Computed values

polar orthorhombic (Pca21) Hf0.5Zr0.5O2 with Ce on 12.5% of the cation sites, (111) film at 0% biaxial strain, one quasi-random Hf14Zr14Ce4O64 cell, uniform polarization reversal through the tetragonal structure | HSE06 on r²SCAN+rVV10 geometries (remark: not checked against measurements) | barrier height for polarization switching 40.6 meV per formula unit
wurtzite AlN with Ca on 16.7% of the cation sites and Ti on 16.7% of the cation sites, (0001) film at -1% biaxial strain, one quasi-random Al32Ca8Ti8N48 cell, uniform polarization reversal through the layered hexagonal structure | r²SCAN (remark: not checked against measurements) | barrier height for polarization switching 412.0 meV per formula unit | reaction energy of polarization switching, E_final − E_initial, without dopant rearrangement -4.6 meV per formula unit | spontaneous polarization P_s (half the switched charge along c) 123.8 μC/cm²
(Zn, Zr)-codoped w-AlN with Zn on 8.33% and Zr on 8.33% of cation sites, (0001) film, equibiaxial strain -2%, one SQS realization (Al40Zn4Zr4N48), lowest unconstrained path found for polarization switching in 48 f.u. | HSE06 on r²SCAN+rVV10 geometries (remark: not checked against measurements) | barrier height for polarization switching 88.5 meV per formula unit
wz-ZnO with Si and compensating vacancies on 2.08% and 2.08% of the cation lattice sites, respectively, zero stress, single Zn46SiO48 SQS, lowest-energy unconstrained switching path found, 48 f.u. reversed | PBEsol (remark: not checked against measurements) | barrier height for polarization switching 52.3 meV per formula unit
wurtzite GaN with Mg on 8.33% of the cation sites and Hf on 8.33% of the cation sites, (0001) film at -2% biaxial strain, one quasi-random Ga40Mg4Hf4N48 cell, uniform polarization reversal through the layered hexagonal structure | PBEsol (remark: not checked against measurements) | barrier height for polarization switching 523.8 meV per formula unit | reaction energy of polarization switching, E_final − E_initial, without dopant rearrangement 3.9 meV per formula unit | spontaneous polarization P_s (half the switched charge along c) 135.5 μC/cm²
(Li, Hf)-codoped w-GaN with Li on 8.33% and Hf on 16.7% of cation sites, 0 GPa, one Ga36Hf8Li4N48 quasirandom supercell, spatially uniform +P to −P switching through P6_3/mmc | HSE06 on r²SCAN+rVV10 geometries (remark: not checked against measurements) | barrier height for polarization switching 266.4 meV per formula unit
wurtzite ZnO with 25% Ca on the cation sublattice, (0001) film, equibiaxial strain -3%, one SQS realization (Zn36Ca12O48), lowest unconstrained path found for polarization switching in 48 f.u. | r²SCAN+rVV10 (remark: not checked against measurements) | barrier height for polarization switching 52.7 meV per formula unit
Hf0.5Zr0.5O2:Sr (Pca2₁, 3.12% cation-site substitution, 1.56% of O sites vacant for charge balance), 0% biaxially strained (001) film, disorder represented by a single Zr16Hf15SrO63 SQS, concerted polarization flip via Pbcm as the oxygens pass between cations from one side of their plane to the other | r²SCAN (remark: not checked against measurements) | barrier height for polarization switching 159.8 meV per formula unit | reaction energy of polarization switching, E_final − E_initial, without dopant rearrangement 0.8 meV per formula unit | spontaneous polarization P_s (half the switched charge along c) 66.4 μC/cm²
wurtzite ZnO with 8.33% Ca on the cation sublattice, (0001) film, +3% biaxial strain, Zn44Ca4O48 SQS cell, homogeneous polarization switching via the h-BN-like structure | HSE06 on r²SCAN+rVV10 geometries (remark: not checked against measurements) | barrier height for polarization switching 128.5 meV per formula unit
polar o-HfO2 with 6.25% of the cations replaced by Ti, (001) film, 0% biaxial strain, Hf30Ti2O64 SQS cell, homogeneous polarization switching via the tetragonal phase | LDA (remark: not checked against measurements) | barrier height for polarization switching 74.2 meV per formula unit | reaction energy of polarization switching, E_final − E_initial, without dopant rearrangement 1.9 meV per formula unit | spontaneous polarization P_s (half the switched charge along c) 57.6 μC/cm²
polar orthorhombic (Pca21) Hf0.5Zr0.5O2 with Zn on 3.12% of the cation sites and compensating vacancies on 1.56% of the O sites, (111) film at +2% biaxial strain, one quasi-random Zr16Hf15ZnO63 cell, uniform polarization reversal through the tetragonal structure | PBEsol (remark: not checked against measurements; the tetragonal structure is distorted) | barrier height for polarization switching 30.0 meV per formula unit | reaction energy of polarization switching, E_final − E_initial, without dopant rearrangement 4.6 meV per formula unit | spontaneous polarization P_s (half the switched charge along c) 44.4 μC/cm²
HfO2:Er (Pca2₁, 6.25% cation-site substitution, 1.56% of O sites vacant for charge balance), (111) film, 0% biaxial strain, Hf30Er2O63 SQS cell, homogeneous polarization switching via the tetragonal phase | HSE06 on r²SCAN+rVV10 geometries (remark: not checked against measurements) | barrier height for polarization switching 65.1 meV per formula unit
wurtzite GaN with Li on 2.08% of the cation sites and Hf on 4.17% of the cation sites, stress-free, one quasi-random Ga45Hf2LiN48 cell, lowest unconstrained path found for polarization reversal in 48 formula units | LDA (remark: not checked against measurements) | barrier height for polarization switching 111.3 meV per formula unit
wurtzite AlN:Mg,Zr (12.5 cation% Mg, 12.5 cation% Zr, substituted as whole cation columns along c), Al36Mg6Zr6N48 cell relaxed to zero stress, spatially uniform P reversal passing through the layered hexagonal configuration | r²SCAN (remark: not checked against measurements) | barrier height for polarization switching 163.2 meV per formula unit | reaction energy of polarization switching, E_final − E_initial, without dopant rearrangement 4.2 meV per formula unit | spontaneous polarization P_s (half the switched charge along c) 115.2 μC/cm²
(Ca, Hf)-codoped w-AlN with Ca on 16.7% and Hf on 16.7% of cation sites, (0001) film, +3% biaxial strain, Al32Ca8Hf8N48 SQS cell, homogeneous polarization switching via the h-BN-like structure | HSE06 on r²SCAN+rVV10 geometries (remark: not checked against measurements) | barrier height for polarization switching 155.9 meV per formula unit
HfO2:Y (Pca2₁, 6.25% cation-site substitution, 1.56% of O sites vacant for charge balance), (111) film, +1% biaxial strain, Hf30Y2O63 SQS cell, homogeneous polarization switching via the tetragonal phase | PBEsol (remark: not checked against measurements; the tetragonal structure is distorted) | barrier height for polarization switching 55.6 meV per formula unit | reaction energy of polarization switching, E_final − E_initial, without dopant rearrangement 14.1 meV per formula unit | spontaneous polarization P_s (half the switched charge along c) 47.4 μC/cm²